DFT results

Formula	Symmetry	System	Method	Remark	Result	observed
Ga2Al3As5	I-4m2	(100) surface, 4.1 Å film	DFT-PBE	-	mean NN distance 2.420 Å; separation of the film's two opposite outermost atomic planes 2.983 Å; minimum interatomic distance 2.410 Å	-
orthorhombic In3PAsSb	Imm2	(010) slab, 6.5 Å film	PW91	doubtful: it includes the strain energy of another functional's geometry	surface energy σ 0.46 J/m^2	-
TaNbMo2Se8	-	two-dimensional (2D) nanosheet	DFT-PBE	-	heat of formation -0.75 eV atom⁻¹	-
hexagonal TaNb2N3	P-6m2	substitutional O impurity at the N site (O_N) (next to 6 Nb), 16.7% O	DFT-PBE	doubtful	density of states within about 0.4 eV of the Fermi energy 0.245 states/eV per atom	-
rhombohedral CSi3	R3m	substitutional In impurity at the Si site (In_Si) (next to 3 C), 1 in 21	r2SCAN+D3(BJ)	-	density of states within about 0.4 eV of the Fermi energy 0.115 states/eV per atom	-
monoclinic InTaS2Se2	Pm	two-dimensional (2D) nanosheet, 1 layer	vdW-DF-cx	doubtful	E_vac − E_CBM 5.50 eV	-
SnGeO4	Cmmm	(010) surface, 13.1 Å film	PBE+D3	-	VBM depth below vacuum 7.37 eV	-
monoclinic PbGeO3	C2/m	(001) slab, 13.4 Å film	DFT-PBEsol	-	surface energy σ 0.35 J/m^2	-
rhombohedral MoPBr	R3m	two-dimensional (2D) nanosheet, 4 layers	DFT-PBE	doubtful	vacuum work function 3.47 eV	-
W	-	(110) slab, 11.2 Å film	DFT-PBEsol	-	density of states within about 0.2 eV of the Fermi energy 0.670 states/eV per atom	-
D019 WIr3	P63/mmc	Re substituting for W, 1 in 6	DFT (r2SCAN)	-	energy of substitution 0.95 eV	-
cubic Ti6Ni7Ga16	Fm-3m	neutral Ni-site vacancy (V_Ni) (site 1 of 2), 29-atom cell	DFT-PBEsol	-	average outward displacement of the defect's nearest neighbors -0.125 Å; largest displacement of a host atom 0.215 Å	-
Al2GaP3	Cmc21	-	DFT (r2SCAN)	-	mean atomic volume 20.5 Å3/atom	-
monoclinic YSc5N6	P2/m	-	DFT (r2SCAN)	doubtful	me* 0.23 m_0	-
monoclinic Li2Au5	C2/m	-	revPBE+D3(BJ)	doubtful: it includes the strain energy of another functional's geometry	heat of formation -0.29 eV atom⁻¹	-
PdCuSn2	Pnnm	(010) surface, 3.5 Å film	DFT-PBE	-	calculated E_gap 0.00 eV	-
β-NiAl	-	(110) slab, 10.1 Å film	DFT (LDA)	-	density of states within about 0.2 eV of the Fermi energy 0.493 states/eV per atom	-
Si	-	(110) slab, 5.8 Å film, hydrogen-capped	HSE06@PBE	-	calculated E_gap 2.16 eV	bulk Si (adamantine, Fd-3m): band gap 1.12 eV (300 K)
Ta2SiGe	Pmm2	-	BLYP	-	density of states within about 0.4 eV of the Fermi energy 0.407 states/eV per atom	-
trigonal Hf2ZrS6	P-3m1	neutral S on the Zr site (S_Zr), 36-atom cell, from the pure elements	PET-OMat-S (machine-learned potential)	doubtful: it includes the strain energy of another functional's geometry	defect formation enthalpy ΔHf 6.34 eV	-
tetragonal GeSiO4	I41md	(110) slab, 8.6 Å film	HSE06@PBE	-	E_vac − E_CBM 4.97 eV	-
wurtzite GaP	P63mc	(10-10) surface, 6.6 Å film	r2SCAN+D3(BJ)	-	VBM depth below vacuum 5.55 eV	GaP (F-43m): ionisation energy 6.01 eV
monoclinic In2Al3Ga3N2As6	C2	-	PET-OMAD-S (machine-learned potential)	-	bulk modulus K 76 GPa	-
rock-salt BaO	Fm-3m	(110) slab, 9.9 Å film	PBE+D4	doubtful: it includes the strain energy of another functional's geometry	surface energy σ 0.96 J/m^2	-
hexagonal CoPd	P-6m2	(11-20) slab, 7.9 Å film	DFT-PBEsol	-	surface energy σ 2.09 J/m^2	-
monoclinic ZrO2	C2/m	-	DFT (r2SCAN)	-	a-axis lattice constant 13.27 Å; unit-cell edge length b 3.987 Å; c-axis lattice parameter 7.063 Å; theoretical density 4.584 g/cm^3; mean NN distance 2.008 Å; conventional-cell β 107.2 degrees	ZrO2 (α, P21/c): density 5.68 g/cm³
Ge6Te5S	-	sheet	DFT-PBE	-	calculated E_gap 0.97 eV	-
tetragonal LaSH	P4/nmm	(100) slab, 12.2 Å film	DFT (r2SCAN)	-	separation of the film's two opposite outermost atomic planes 10.54 Å; minimum interatomic distance 2.357 Å	-
trigonal Mg2ZnO3	P-3m1	(10-10) slab, 5.1 Å film	DFT-PBEsol	-	calculated lowest direct bandgap 1.938 eV	-
PdNi	P-6m2	(11-20) surface, 5.3 Å film	MACE-MPA-0 (machine-learned potential)	-	surface energy σ 1.61 J/m^2	-
SiGe2	P3m1	neutral Ge vacancy (site 8 of 8), 36-atom cell, Ge-rich	DFT (LDA)	doubtful: it includes the strain energy of another functional's geometry	defect formation enthalpy ΔHf 2.84 eV	-
tetragonal Sr2ZrTiO6	I4/m	(100) slab, 11.4 Å film	DFT-PBE	-	E_vac − E_CBM 3.08 eV	-